Computed values

When a Ni_Ti center in ZnGaAlTiN4 (Pc) is calculated with r2SCAN, against HSE06's band edges, the position of the defect's donor level below E_CBM is 3.42 eV, the acceptor level above the VBM is 1.28 eV and the depth of the deepest energy level introduced by nickel is 1.28 eV.

When a H_i center in AgCuMgSiTe4 (I-4) is calculated with r2SCAN, against HSE06's band edges, the position of the defect's donor level below E_CBM is 0.87 eV, the acceptor level above the VBM is 0.60 eV, the trap depth of the deepest defect level, relative to the nearest band edge is 0.60 eV and the H⁺ interstitial formation energy at the valence band edge is 1.18 eV.

When interstitial Ag in calcium ferrite-type CaAl2O4 (Pnma) is calculated with r2SCAN, against HSE06's band edges, the position of the defect's donor level below E_CBM is 1.22 eV, the acceptor level above the VBM is 5.53 eV and the trap depth of the deepest defect level, relative to the nearest band edge is 1.81 eV.

When a Ni_i center in AlHf2TaO8 (P2) is calculated with r2SCAN, against HSE06's band edges, the position of the defect's donor level below E_CBM is 1.01 eV and the trap depth of the deepest defect level, relative to the nearest band edge is 1.92 eV.

We ran r2SCAN+rVV10, against HSE06's band edges on a Li_Zn center in Zn2AsCl (I-42d) and found that its position of the defect's donor level below E_CBM is 1.27 eV, its acceptor level above the VBM is 1.10 eV and its trap depth of the deepest defect level, relative to the nearest band edge is 1.10 eV.

We ran r2SCAN, against HSE06's band edges on interstitial H in Sr3Al2O6 (I4/mmm) and found that its position of the defect's donor level below E_CBM is 2.09 eV, its trap depth of the deepest defect level, relative to the nearest band edge is 1.56 eV, its acceptor level above the VBM is 1.56 eV and its H⁺ interstitial formation energy at the valence band edge is -0.50 eV.

When a N_O center in magnesium metasilicate post-perovskite is calculated with r2SCAN, against HSE06's band edges, the position of the defect's donor level below E_CBM is 5.77 eV, the depth of the deepest energy level introduced by nitrogen is 2.88 eV and the acceptor level above the VBM is 2.88 eV.

We ran r2SCAN+rVV10, against HSE06's band edges on a H_i center in zinc disulfide (ZnS2) (P-42_1m) (remark: relaxed again to a c axis 19% shorter than its try's) and found that its position of the defect's donor level below E_CBM is 1.54 eV, its acceptor level above the VBM is 1.14 eV, its trap depth of the deepest defect level, relative to the nearest band edge is 1.14 eV and its H⁺ interstitial formation energy at the valence band edge is 0.38 eV.